DFT results

(112̄0) rhombohedral magnesium silicon nitride surface (R3m, #160), 9.2 Å thin film by PET-OMat-S (machine-learned potential) → specific surface energy 0.94 J/m2
cubic Ti₂PbSrO₆ (Fm3̄m, #225) by HSE03 → computed E_gap 2.99 eV [measured: Pb0.5Sr0.5TiO3 (alloy): optical gap 3.55 eV (film)]
aluminum arsenide by PET-MAD-S 1.6+D3(BJ) (machine-learned potential) → ω_max(Γ) of the simulation cell 390.7 cm-1
(010) monoclinic GaInN₂ surface (Cm, #8), 8.4 Å thin film by PBE0@PBE → electron affinity χ 4.15 eV
SnMoS2Se2 (P3m1), neutral S-on-Mo antisite (site 1 of 2), 36-atom cell by r2SCAN+rVV10 → density of states within about 0.4 eV of the Fermi energy 0.258 states/eV per atom
monoclinic NiCo₃Si₈ (C2/m, #12), neutral vacancy on the Co sublattice (V_Co) (site 2 of 2), calculated in a cell of 36 atoms by GGA-PBEsol → density of states within about 0.4 eV of the Fermi energy 0.248 states/eV per atom
rhombohedral SnGeSeTe (R3m, #160), In-for-Sn substitution (In_Sn), site fraction 1/7 by GGA-PBEsol → lattice constant a 4.174 Å, lattice constant c 20.64 Å, doped-site bond distance d_avg, averaged over the 3 nearest neighbours 2.867 Å, volume change per atom -0.969 %
3C-SiC (F-43m), (110) surface, 13.9 Å film, hydrogen-capped by GGA-PBE → ionization energy 5.08 eV
aluminum nitride, neutral H in an interstitial position (Hᵢ), 36-atom cell, N-rich growth conditions by PET-OMat-S+D3(BJ) (machine-learned potential) → E_f 2.72 eV
(110) cubic NiVSi surface (F4̄3m, #216), 9.6 Å thin film by GGA-PBEsol → specific surface energy 2.18 J/m2
trigonal MoWN₂ (P3m1, #156), O-for-N substitution (O_N) (site 3 of 4), site fraction 1/16 by GGA-PBEsol → substitution energy -0.81 eV
rhombohedral Ti₂CN (R3̄m, #166) by r²SCAN → density of states within about 0.4 eV of the Fermi energy 0.293 states/eV per atom
AlCu (R-3m), neutral Cu-on-Al antisite, 32-atom cell, Al-rich by MACE-MPA-0 (machine-learned potential) → E_f 0.12 eV
Janus PtSSe (P3m1, #156) by GGA-PBE (remark: doubtful) → density of states within about 0.2 eV of the Fermi energy 0.146 states/eV per atom
(001) cubic gadolinium nitride surface (Fm3̄m, #225), 5.0 Å thin film by GGA-PBE → average nearest-neighbor distance ⟨dNN⟩ 2.266 Å, extent of the slab's atomic coordinates along the surface normal 2.379 Å, closest atom–atom distance 2.266 Å
trigonal SnZrSe₃Te (P3m1, #156), Bi-for-Sn substitution (Bi_Sn), site fraction 1/4 by rev-vdW-DF2 → density of states within about 0.4 eV of the Fermi energy 0.253 states/eV per atom